First-principles data

CdMg₂SeS₂ [Cmc2₁]
functional: r2SCAN+rVV10
orientationally averaged coefficient of linear thermal expansion αL at 300 K from fully quasiharmonic r²SCAN calculations: 4.8 ppm/°C
fraction of the positive contribution to thermal expansion canceled by modes with negative Grüneisen parameters at 300 K (r2SCAN): 40 %
absolute deviation of the average CLTE at 300 K from 17 × 10⁻⁶/K, calculated with vdW-corrected r²SCAN: 12.27 ppm/°C

monoclinic NbTe2 [C2/m]
functional: r2SCAN+rVV10
orientationally averaged coefficient of linear thermal expansion αL at 300 K from fully quasiharmonic r²SCAN calculations: 16.6 ppm/°C
fraction of the positive contribution to thermal expansion canceled by modes with negative Grüneisen parameters at 300 K (r2SCAN): 0.00 %
Eα² at 300 K (Young's modulus E, mean linear CTE α from dispersion-corrected r2SCAN): 13.3 J/(m³ K²)

SnPbSe₂ [R3̄m]
functional: r2SCAN+rVV10
orientationally averaged coefficient of linear thermal expansion αL at 300 K from fully quasiharmonic r²SCAN calculations: 37.8 ppm/°C
fraction of the positive contribution to thermal expansion canceled by modes with negative Grüneisen parameters at 300 K (r2SCAN): 0.00 %
Eα² at 300 K (Young's modulus E, mean linear CTE α from dispersion-corrected r2SCAN): 55.0 J/(m³ K²)

Ga₂Ca₅Sb₆ [Pbam]
functional: r2SCAN+rVV10
orientationally averaged coefficient of linear thermal expansion αL at 300 K from fully quasiharmonic r²SCAN calculations: 15.2 ppm/°C
fraction of the positive contribution to thermal expansion canceled by modes with negative Grüneisen parameters at 300 K (r2SCAN): 0.00 %

Ti₂BaO₅ [C2]
functional: r²SCAN
orientationally averaged coefficient of linear thermal expansion αL at 300 K from fully quasiharmonic r²SCAN calculations: 10.7 ppm/°C
fraction of the positive contribution to thermal expansion canceled by modes with negative Grüneisen parameters at 300 K (r2SCAN): 1 %

MgZn3Se4 [I-42m]
functional: r²SCAN
orientationally averaged coefficient of linear thermal expansion αL at 300 K from fully quasiharmonic r²SCAN calculations: 7.7 ppm/°C
fraction of the positive contribution to thermal expansion canceled by modes with negative Grüneisen parameters at 300 K (r2SCAN): 19 %

Sn₄Bi₂Se₇ [C2/m]
functional: r2SCAN+rVV10
orientationally averaged coefficient of linear thermal expansion αL at 300 K from fully quasiharmonic r²SCAN calculations: 28.8 ppm/°C
fraction of the positive contribution to thermal expansion canceled by modes with negative Grüneisen parameters at 300 K (r2SCAN): 2 %
Eα² at 300 K (Young's modulus E, mean linear CTE α from dispersion-corrected r2SCAN): 20.4 J/(m³ K²)

Al₃Cu₁₃ [P4/mmm]
functional: r²SCAN
orientationally averaged coefficient of linear thermal expansion αL at 300 K from fully quasiharmonic r²SCAN calculations: 16.0 ppm/°C
fraction of the positive contribution to thermal expansion canceled by modes with negative Grüneisen parameters at 300 K (r2SCAN): 0.00 %

ScNi6Ge4 [R-3m]
functional: r²SCAN
orientationally averaged coefficient of linear thermal expansion αL at 300 K from fully quasiharmonic r²SCAN calculations: 18.7 ppm/°C
fraction of the positive contribution to thermal expansion canceled by modes with negative Grüneisen parameters at 300 K (r2SCAN): 0.00 %
thermally induced film stress on silicon per unit temperature difference (from the r2SCAN expansion coefficient): 2.58 MPa/K

cristobalite-type BAsO₄
functional: r²SCAN
orientationally averaged coefficient of linear thermal expansion αL at 300 K from fully quasiharmonic r²SCAN calculations: 5.3 ppm/°C
fraction of the positive contribution to thermal expansion canceled by modes with negative Grüneisen parameters at 300 K (r2SCAN): 1 %

RhRuCaSi₂ [I4̄m2]
functional: r²SCAN
orientationally averaged coefficient of linear thermal expansion αL at 300 K from fully quasiharmonic r²SCAN calculations: 8.8 ppm/°C
fraction of the positive contribution to thermal expansion canceled by modes with negative Grüneisen parameters at 300 K (r2SCAN): 0.00 %

Ti₂Ge [P6̄2m]
functional: r2SCAN+rVV10
orientationally averaged coefficient of linear thermal expansion αL at 300 K from fully quasiharmonic r²SCAN calculations: 8.4 ppm/°C
fraction of the positive contribution to thermal expansion canceled by modes with negative Grüneisen parameters at 300 K (r2SCAN): 0.00 %
Eα² at 300 K (Young's modulus E, mean linear CTE α from dispersion-corrected r2SCAN): 13.8 J/(m³ K²)

Al₄LuLa [R3̄m]
functional: r2SCAN+rVV10
orientationally averaged coefficient of linear thermal expansion αL at 300 K from fully quasiharmonic r²SCAN calculations: 11.8 ppm/°C
fraction of the positive contribution to thermal expansion canceled by modes with negative Grüneisen parameters at 300 K (dispersion-corrected r2SCAN): 0.00 %

BeZn₃S₄ [I4̄2m]
functional: r2SCAN+rVV10
orientationally averaged coefficient of linear thermal expansion αL at 300 K from fully quasiharmonic r²SCAN calculations: 7.0 ppm/°C
fraction of the positive contribution to thermal expansion canceled by modes with negative Grüneisen parameters at 300 K (r2SCAN): 5 %
adiabatic temperature rise per unit pressure at 300 K from dispersion-corrected r2SCAN: 3.12 K/GPa

B3 BeSe
functional: r²SCAN
orientationally averaged coefficient of linear thermal expansion αL at 300 K from fully quasiharmonic r²SCAN calculations: 7.9 ppm/°C
fraction of the positive contribution to thermal expansion canceled by modes with negative Grüneisen parameters at 300 K (r2SCAN): 0.00 %

Sb₃Te₂ [R3̄m]
functional: r2SCAN+rVV10
orientationally averaged coefficient of linear thermal expansion αL at 300 K from fully quasiharmonic r²SCAN calculations: 19.8 ppm/°C
fraction of the positive contribution to thermal expansion canceled by modes with negative Grüneisen parameters at 300 K (dispersion-corrected r2SCAN): 0.00 %